| Crystal | Symmetry | Case | Method | Remark | Substitution energy E_sub [eV] |
|---|---|---|---|---|---|
| zinc aluminate spinel | - | hafnium-for-aluminum substitution (Hf_Al), substitution level 1/16 | LDA | doubtful: it includes the strain energy of another functional's geometry | 2.4 |
| cubic TiFeIrGa | F-43m, No. 216 | platinum-for-iridium substitution (Pt_Ir), substitution level 1/8 | SCAN+rVV10 | doubtful: it includes the strain energy of another functional's geometry | 0.3 |